Computed values

HfK2Te3O12 (R-3m) was studied in DFT (r2SCAN), where its shortest Te–O bond length equals 1.87 angstrom, its shortest Hf–O bond length equals 2.05 angstrom and its shortest K–O bond length equals 3.10 angstrom.